Computed values

TASK predicts that interstitial H near the interface of SiO2 on Si0.5Ge0.5(001) strained to Si (5.6 Å into the amorphous SiO2 from interface 1, bonded to 1 O at charge +1, bonded to 1 Si at charge -1) (remark: one site in one model; shallow levels aren't counted; its depth differs with its charge) has a charge state with the lowest formation energy at every Fermi level in the Si0.5Ge0.5 gap of -1 e.